DFT results

ordered Ga0.25Al0.75N (space group P-43m, #215), pressurized to 20 GPa | r²SCAN | length of lattice vector a: 4.283 Å | D_calc: 4.369 g/cc | mean nearest-neighbour (NN) spacing: 1.848 Å | shortest center-to-vertex distance in the N coordination polyhedron: 1.840 Å | longest center-to-vertex distance in the N coordination polyhedron: 1.899 Å | relative volume change: -7.823 %
PtSrSb (space group P-6m2, #187) | r²SCAN | length of lattice vector a: 4.532 Å | c lattice constant: 4.540 Å | D_calc: 8.319 g/cc | mean nearest-neighbour (NN) spacing: 2.899 Å; vs experimental value: a = 4.504, c = 4.507 Å (ordered AlB2 type)
ordered Mg0.25Zn0.75Se0.75Te0.25 (space group P3m1, #156), (11-20) biaxial strain, ε = -1% | HSE | length of lattice vector a: 4.133 Å | c lattice constant: 13.47 Å | D_calc: 4.830 g/cc | mean nearest-neighbour (NN) spacing: 2.497 Å | shortest center-to-vertex distance in the Se coordination polyhedron: 2.457 Å | longest center-to-vertex distance in the Se coordination polyhedron: 2.573 Å
wurtzite magnesium telluride, -1% uniaxial strain parallel to [11-20] | r²SCAN | length of lattice vector a: 4.580 Å | c lattice constant: 7.473 Å | D_calc: 3.743 g/cc | mean nearest-neighbour (NN) spacing: 2.794 Å | shortest center-to-vertex distance in the Mg coordination polyhedron: 2.794 Å | longest center-to-vertex distance in the Mg coordination polyhedron: 2.803 Å; vs experimental value: unstrained MgTe (wurtzite, P63mc): a = 4.54, c = 7.39 Å (298 K), density = 3.85 g/cm³